First-principles data

Within PBEsol on rescaled r2SCAN geometries, O trapped at a vacancy of Ti in Ti5Si3 (space group P63/mcm) (the lowest of the inequivalent Ti sites, O next to 5 Ti, including the vacancy's formation, O taken from O2 gas, removed Ti referred to the pure element) (remark: not checked against measurements; a site further from the vacancy may bind it more) is found to have a solution energy (without zero-point energy) of -2.08 eV and a solution energy (with zero-point energy from r2SCAN) of -2.05 eV.

molybdenum interstitial in amorphous GeO2 (net charge +3, Fermi energy at midgap, cell average over ground-state sites) was studied in r2SCAN (remark: not checked against measurements; a learned potential made the glass), where its solution energy (against bulk Mo) equals 0.32 eV and its solution energy (against a free Mo atom) equals -5.29 eV.